Calculated properties

According to r2SCAN meta-GGA, Ir5Cd (space group P4/mmm) has a density of states N(E) averaged over approximately EF ± 0.2 eV of 0.893 states/eV per atom.
At the PBEsol+DMFT level, TiVB4 (space group P6/mmm) shows a max. long-lived d moment (PM state) of 0.132 μ_B, a largest instantaneous d-shell magnetic moment of 1.772 μ_B and a quasi-particle mass in units of the bare band mass of 1.159.
According to HSE06 hybrid DFT, NaLi2BiBr6 (space group R-3) (+2.25% biaxial strain in the (0001) plane, other dimensions held) has a calculated energy band gap of 4.19 eV.
According to r2SCAN meta-GGA, Hf2InB2 (space group Cmmm) (on the lattice of Ti2InB2) has a nearest-neighbor distance averaged over all atoms of 2.179 angstrom and a ⟨dNN⟩ (Hf site, 6-fold coordination) of 2.395 angstrom.